Calculated properties

When an O vacancy near the interface of monoclinic HfO2(001) on amorphous SiO2 (0.2 Å into the monoclinic HfO2 from interface 1, at a site bonded to 2 Hf + 1 Si) is calculated with HSE06 (remark: one site in one model; this method missed its lab check; includes rebonding), the VBM-referenced vertical level of monoclinic HfO2, charge -2 to -1 is 4.45 eV, the reorganization energy in the final charge state, q = -2 → -1 is 1.12 eV and the configuration-coordinate difference ΔQ between the -1 and -2 charge states is 9.3 amu^½ Å.